Simulation summary

Task: estimate the HSE12s result for a neutral vacant magnesium site in Al2Ga2Mg (space group I4/mmm, no. 139) (45-atom simulation cell).
Answer: density of states within about 0.4 eV of the Fermi level 0.256 states/eV per atom

Task: estimate the r2SCAN+D3(BJ) result for YSb4Te7 (space group P-3m1, no. 164).
Answer: density of states within about 0.4 eV of the Fermi level 0.421 states/eV per atom

Q: What does LDA give for a neutral Pt-on-Nb antisite (site 2 of 6) in Nb14RuPt (space group Cmmm) (32-atom cell)?
A: The density of states within about 0.4 eV of the Fermi level is 0.852 states/eV per atom.

Q: What does PBEsol give for MoTi3ZrC4 (space group Cm, no. 8)?
A: The density of states within about 0.4 eV of the Fermi level is 0.449 states/eV per atom and the energy of mixing from Ti4MoC4 and Zr4MoC4 in the I4/m structure is 40.87 meV/atom.

Task: estimate the PBEsol result for a manganese-for-nickel substitution (site 4 of 4) in Al2Ni9Mo (space group P4/mmm, no. 123) (11.1% Mn-doped).
Answer: density of states within about 0.4 eV of the Fermi level 0.791 states/eV per atom, spin polarisation near the Fermi level -18.22 %, net spin moment of the cell 2.345 μB and largest spin moment on one atom 2.079 μB

Q: What does HSE06 give for a sulfur-for-phosphorus substitution (6-fold site) in Co6TiP4 (space group P-6m2, no. 187) (1 out of 12)?
A: The density of states within about 0.4 eV of the Fermi level is 0.387 states/eV per atom.

Task: estimate the r2SCAN+D3(BJ) result for a neutral vacant bromine site in RhAg2Br6 (space group P-31m, no. 162) (27-atom simulation cell).
Answer: density of states within about 0.4 eV of the Fermi level 0.678 states/eV per atom

Task: estimate the r²SCAN result for a manganese-for-chromium substitution in InPt6Cr (space group P4/mmm, no. 123) (1 out of 4).
Answer: density of states within about 0.4 eV of the Fermi level 0.825 states/eV per atom, spin polarisation near the Fermi level 32.05 %, net spin moment of the cell 13.39 μB and largest spin moment on one atom 4.179 μB

Q: What does SOGGA give for a neutral Bi interstitial in Sc10Ga3Bi3 (space group P-62m) (32-atom cell)?
A: The density of states within about 0.4 eV of the Fermi level is 0.865 states/eV per atom.

Q: What does r²SCAN give for Al5Cu2Ag2Ni (space group Cm, no. 8)?
A: The density of states within about 0.4 eV of the Fermi level is 0.234 states/eV per atom.

Task: estimate the r²SCAN result for Mo substituting for Co in C15 TiCo2 (space group Fd-3m) (1 in 16).
Answer: density of states within about 0.4 eV of the Fermi level 1.286 states/eV per atom

Q: What does HISS give for a neutral vacant silicon site in WZr2Si2 (space group P4/mbm, no. 127) (30-atom simulation cell)?
A: The density of states within about 0.4 eV of the Fermi level is 0.318 states/eV per atom.

Task: estimate the r²SCAN result for TaZrO4 (space group P-1, no. 2).
Answer: density of states within about 0.4 eV of the Fermi level 0.471 states/eV per atom

Q: What does HSEsol give for Ti3IrCo2 (space group P-3m1)?
A: The density of states within about 0.4 eV of the Fermi level is 0.385 states/eV per atom, the spin polarisation near the Fermi level is 61.22 % and the largest spin moment on one atom is 1.809 μB.

Q: What does r2SCAN+rVV10 give for neutral interstitial calcium in Ga5AgCa6 (space group Cmmm, no. 65) (36-atom simulation cell)?
A: The density of states within about 0.4 eV of the Fermi level is 0.462 states/eV per atom.

Task: estimate the MS-PBEl result for Mn2Fe4GeGa (space group Amm2, no. 38).
Answer: density of states within about 0.4 eV of the Fermi level 0.639 states/eV per atom, spin polarisation near the Fermi level 17.89 % and largest spin moment on one atom 2.470 μB

Q: What does optB86b-vdW give for L12 Ir3Ti?
A: The density of states within about 0.4 eV of the Fermi level is 0.741 states/eV per atom.

Q: What does PBEsol give for a cadmium-for-magnesium substitution in In2Mg (space group I4/mmm, no. 139) (1 out of 9)?
A: The density of states within about 0.4 eV of the Fermi level is 0.431 states/eV per atom.

Task: estimate the rVV10 result for MoVSe4 (space group Pmma).
Answer: density of states within about 0.4 eV of the Fermi level 0.631 states/eV per atom, shear modulus (Hill average) 24.43 GPa, Young's modulus (Hill average) 62.49 GPa and Poisson's ratio (Hill average) 0.279

Q: What does PBEsol give for Zr4N (space group Pm-3m, no. 221)?
A: The density of states within about 0.4 eV of the Fermi level is 0.842 states/eV per atom.

Q: What does HSE06 give for Bi3Te4 (space group Cmmm)?
A: The density of states within about 0.4 eV of the Fermi level is 0.344 states/eV per atom.

Q: What does HSE06 give for Y substituting for Ta in AlB2-type TaB2 (space group P6/mmm) (4.17% Y) (remark: doubtful: the k-mesh, or the interpolation on it, may be too coarse)?
A: The density of states within about 0.4 eV of the Fermi level is 0.251 states/eV per atom.

Q: What does optB88-vdW give for RuFeIr4 (space group Pmmm)?
A: The density of states within about 0.4 eV of the Fermi level is 1.044 states/eV per atom, the spin polarisation near the Fermi level is -1.18 % and the largest spin moment on one atom is 2.322 μB.

Task: estimate the PBEsol result for Cr substituting for Pd (site 1 of 2) in Pd3NiSe4 (space group P42/m) (1 in 12) (remark: doubtful: the average over energy may be far from the value at the Fermi level itself, and can even change the other way).
Answer: density of states within about 0.4 eV of the Fermi level 0.531 states/eV per atom and spin polarisation near the Fermi level 11.27 %